Simulation summary

tetragonal GeO2, nitrogen at the oxygen position (N(O)), charge +2, spin 1/2, about C1 symmetry, nucleus: O with 3 Ge at 1.89 to 1.92 Å, 2.34 Å from the atom with the most spin
functional: hybrid DFT (HSE06)
remark: this charge is never the stable one
p-orbital spin population in the atom's PAW sphere: 0.069 electrons

HfZrO4 (space group Pc), vacancy of O, polar orthorhombic phase, Hf and Zr in alternate (001) planes, charge +1, spin 1/2, on the O site with 1 Hf and 2 Zr at a mean 2.11 Å, about C1 symmetry, nucleus: O with 2 Zr at 2.14 to 2.15 Å and 2 Hf at 2.14 to 2.29 Å, 2.15 Å from the atom with the most spin
functional: hybrid DFT (HSE06)
p-orbital spin population in the atom's PAW sphere: 0.009 electrons

monoclinic HfO2 (space group P2_1/c), carbon at the oxygen position (C(O)), charge -1, spin 1/2, on the O site with 4 Hf at a mean 2.20 Å, about C1 symmetry, nucleus: O with 4 Hf at 2.15 to 2.22 Å, 2.69 Å from the atom with the most spin
functional: hybrid DFT (HSE06)
remark: this charge is never the stable one
p-orbital spin population in the atom's PAW sphere: 0.021 electrons

InGaZnO4 (space group P2/m), lithium–silicon defect pair (Li(Zn)–Si(Ga)), Ga and Zn ordered in rows, charge +1, spin 1/2, about C1 symmetry, nucleus: O with 1 Ga at 1.92 Å, 1 Li at 2.02 Å and 1 Zn at 2.03 Å, with the most spin
functional: hybrid DFT (HSE06)
p-orbital spin population in the atom's PAW sphere: 0.683 electrons

wurtzite ZnO (space group P63mc), N on O's site, charge 0, spin 1/2, about Cs symmetry, nucleus: O with 4 Zn at 1.97 to 1.99 Å, 3.16 Å from the atom with the most spin, mean of 2 alike
functional: hybrid DFT (HSE06)
remark: its structure isn't quite that of the measured centre
p-orbital spin population in the atom's PAW sphere: 0.025 electrons

alpha-Al2O3 (space group R-3c), hydrogen–oxygen defect pair (H(i)–O(i)), charge 0, spin 1/2, about C1 symmetry, nucleus: O with 2 Al at 1.80 to 1.89 Å and 1 O at 1.86 Å, part of the defect and with the most spin
functional: hybrid DFT (HSE06)
remark: this charge is never the stable one
p-orbital spin population in the atom's PAW sphere: 0.524 electrons

diamond cubic Si, nitrogen–tin defect pair (N(Si)–Sn(Si)), charge 0, spin 1/2, about C3v symmetry, nucleus: N with 3 Si at 1.86 to 1.87 Å, part of the defect, 2.84 Å from the atom with the most spin
functional: hybrid DFT (HSE06)
p-orbital spin population in the atom's PAW sphere: 0.053 electrons

low quartz (SiO2), hafnium–hydrogen defect pair (Hf(Si)–H(i)), charge 0, spin 1/2, about C1 symmetry, nucleus: O with 1 Si at 1.60 Å and 1 Hf at 1.93 Å, 2.43 Å from the atom with the most spin
functional: hybrid DFT (HSE06)
remark: this charge is never the stable one
p-orbital spin population in the atom's PAW sphere: 0.032 electrons